First-principles data

With LAK ΔSCF on r2SCAN geometries, we obtain for a Zn atom (neighbours O at 1.89 and 1.98 Å; H at 1.69 and 1.73 Å; nearest metal Zn at 2.95 Å; 1.69 Å from the defect) at an O vacancy holding two H (charge 0; as two H on metals; the missing O was bonded to 1 Ga and 2 Zn; nearest metals Zn at 1.7 Å, Ga at 2.2 Å, Zn at 2.6 Å, Zn at 3.3 Å and Ga at 3.7 Å) in a-InGaZnO4 at a low density of 5.53 g/cm³ (remark: not checked against measurements; a learned potential made the glass; includes a lasting rearrangement of the glass) a ΔBE(Zn 2p) relative to the Zn mean in the defect-free film of 0.01 eV.
With RPBE//r2SCAN+rVV10, we obtain for the reaction Y* + 3 F* + 2 SiCl4(g) → Y vacancy + YFCl2(g) + 2 SiFCl3(g) at a top Y atom (originally bonded to 8 F) on YF3(010) slab (1.66 nm^2 surface supercell) (remark: r2SCAN+rVV10 missed its lab check on which materials etch) an overall reaction energy per removed atom of 2.73 eV.
With transition-state theory on rev-vdW-DF2//r2SCAN+rVV10, we obtain for the reaction Mo(CO)6 → MoC6O6(NH2)* (in which the surface's Si-N bond parts, with what it took from the surface in brackets) at a full inhibitor layer of hexafluoroacetylacetone (enol) (bound by Hhfac + NH2* → C5HO2F6* + NH3; 1.7 per nm²), less one molecule per cell, on amorphous Si3N4 with 4.3 NH2 and 4.3 NH per nm² (1.16 nm² cell, gas at 10 Pa) (remark: not checked against measurements; its edge-sharing tetrahedra may be unusually reactive; one patch of a glass that a learned potential made; the slab has a lower form; with estimated vibrations) a log10(net TOF / s⁻¹) at 150 °C, without competing reactions of -12.3, a log10(net TOF / s⁻¹) at 250 °C, without competing reactions of -10.4 and a log10(net TOF / s⁻¹) at 350 °C, without competing reactions of -10.3.
Calculations on an O atom (bonded to 2 In and 1 Ga at 1.84 to 2.19 Å) in In-Ga-Zn oxide (amorphous, 2:2:1 metal atomic ratio) (quenched sample no. 5, free of defects) with r2SCAN meta-GGA (remark: such values missed their lab check; a learned potential made the glass) yield a ¹⁷O QCC (C_Q) of -3.31 MHz and an EFG tensor asymmetry of 0.66.
Calculations on vanadium on W's site in free-standing monolayer WSSe (Janus 2H) with dielectric-dependent range-separated hybrid r2SCAN (remark: such values missed their lab check) yield an ε(-1/0) − Ev of 1.02 eV, an Ec − ε(-1/0) of 1.75 eV and a (0/-1) transition level referenced to vacuum of -5.10 eV.
With PBE0-D3(BJ)//ωB97X-D3(BJ), we obtain for the gas-phase dissociative electron attachment e⁻ + ZrCl2 → ZrCl + Cl⁻ (remark: not checked against measurements; a ground state's spin is unsure) a thermochemical threshold Eth(0 K) of 1.74 eV.
With transition-state theory on optB88-vdW//r2SCAN+rVV10, we obtain for the reaction [C6H6N]* + MoO2Cl2 → Cl* + [C6H6N]MoO2Cl at a full inhibitor layer of aniline (bound by aniline + OH* → C6H6N* + H2O; 4.2 per nm²) on amorphous HfO2 with 6.7 OH/nm² (1.19 nm² periodic slab, gas held at 10 Pa) (remark: not checked against measurements; an unconfirmed saddle; in the adsorbed product the ligand only bridges to the surface; one patch of a glass that a learned potential made; with estimated vibrations) a log10(net TOF / s⁻¹) at 250 °C, without competing reactions of -4.5, a log10(net TOF / s⁻¹) at 400 °C, without competing reactions of -3.9 and a log10(net TOF / s⁻¹) at 550 °C, without competing reactions of -3.5.
Calculations on C (Fd-3m) (in biaxial tension in (110), equal strains in the plane, free along its normal) with r2SCAN meta-GGA yield a lowest Christoffel eigenvalue ρv² over all propagation directions (14% biaxial strain) of 14.0 GPa.
With r2SCAN+rVV10, we obtain for the reaction Si-O + HCl → Si-Cl + H-O of one molecule with one Si-O bond in amorphous carbon-doped silicon oxide (SiCOH) with a methyl/Si molar ratio of one third (represented by Si30C10O55H30) (one representative Si–O–Si bridge (angle 144°, bond to be broken 1.63 Å), attacked Si linked to 3 O and 1 C, leaving O to 2 Si, molecule alongside but not yet reacted) (remark: the glass is a bond-switching model) a Bader charge on Si at the site of attack of 3.15 e, an atoms-in-molecules (AIM) net charge of the leaving oxygen of -1.64 e, a partial charge (Bader) on the molecule's Cl of -0.44 e and a partial charge (Bader) on the transferred H of 0.41 e.
With transition-state theory on HSE06-D3(BJ)//r2SCAN+rVV10 with a ωB97M-V cluster correction, we obtain for the etch step (*Si)2(*SiBr)SiBr + HCl(g) → (*Si)2SiBrCl + *SiHBr (HCl breaking the Si-Si dimer bond) on Si(100)-(2×1):Br with one Br per dimer atom (supercell cross-section 1.18 nm²) (remark: r2SCAN+rVV10 missed its lab check on barriers) a common logarithm of the rate in s⁻¹ per empty site for crossing the barrier from the gas at 1 Torr and 25 °C of -32.4, a common logarithm of the rate in s⁻¹ per empty site for crossing the barrier from the gas at 1 Torr and 250 °C of -17.4, a common logarithm of the rate in s⁻¹ per empty site for crossing the barrier from the gas at 1 Torr and 600 °C of -9.2, a log base 10 of the per-second reaction rate constant of the adsorbed species at 25 °C of -27.3 and a log base 10 of the per-second reaction rate constant of the adsorbed species at 250 °C of -11.2.
With DFT (PBEsol), we obtain for B at the fcc Ir Σ5 (210)[001] symmetric tilt GB (1 solute atom per 0.83 nm²) (remark: only its sign in r2SCAN was checked against measurements; the fracture surfaces are metastable) a solute-induced change in the work of separation per solute atom in the Rice-Wang model, lowest-energy site on either fracture surface (negative = embrittling) of -0.15 eV.
With HSE06 on r2SCAN geometries, we obtain for bulk ZnO (P63mc) in which gallium occupies 2.78% of the zinc positions (impurity density 1.2×10²¹ cm⁻³) (neutral dopants arranged periodically, fixed undoped r2SCAN cell, without spin-orbit interaction) (remark: not checked against measurements) a number of free electrons per dopant atom of 1 and a calculated band gap Eg of the undoped host of 2.514 eV.